{"formula": "tungsten molybdenum oxide WMoO₆", "sg": "P4cc", "case": "-2.25% biaxial strain in the (001) plane", "xc": "PBE0@PBE", "calculated Eg [eV]": 3.3}
{"formula": "cubic AlP", "xc": "GW (G0W0 from PBE)", "calculated Eg [eV]": 2.3, "lab value": "band gap 2.4 eV (zincblende, indirect)"}
{"formula": "TiSn₂Se₃Te₃", "sg": "P3m1", "xc": "PBE+D3(BJ)", "calculated Eg [eV]": 0.0}
{"formula": "beryllium zinc oxide Be₃ZnO₄", "sg": "I-42m", "xc": "r2SCAN+rVV10", "calculated Eg [eV]": 5.1}
{"formula": "strontium nitride SrN₂", "sg": "I4/mmm", "case": "on the lattice of CaN2", "xc": "RPBE", "calculated Eg [eV]": 0.0}
{"formula": "SnHfSi2O8", "sg": "Imm2", "xc": "HSE06@PBE", "calculated Eg [eV]": 4.8}
{"formula": "LiHNb₂O₆", "sg": "R3", "xc": "GGA-PBEsol", "calculated Eg [eV]": 3.0}
{"formula": "calcium zirconium titanium oxide Ca₂ZrTiO₆", "sg": "Fm-3m", "xc": "HSE06", "calculated Eg [eV]": 4.0}
{"formula": "Cd₃SSe₂", "sg": "Cm", "case": "-1.5% uniaxial strain along [001], other dimensions held", "xc": "vdW-DF-C09", "calculated Eg [eV]": 0.8}
{"formula": "indium aluminum phosphide InAlP₂", "sg": "P-4m2", "case": "-3% uniaxial strain along [001], other dimensions held", "xc": "GW (G0W0 from PBE)", "calculated Eg [eV]": 2.2, "lab value": "Al0.5In0.5P (alloy, F-43m): smallest direct gap 2.61 eV (film, 6e+17 carriers per cm³, p-type cladding layer in laser structure, photoreflectance)"}
{"formula": "HfCo6Ge4Si2", "sg": "P-6m2", "case": "+2% biaxial strain in the (11-20) plane", "xc": "GGA-PBEsol", "calculated Eg [eV]": 0.0}
{"formula": "Al₇P₃As₂Sb₂", "sg": "R3m", "case": "-4.5% biaxial strain in the (0001) plane", "xc": "B3LYP", "calculated Eg [eV]": 0.7}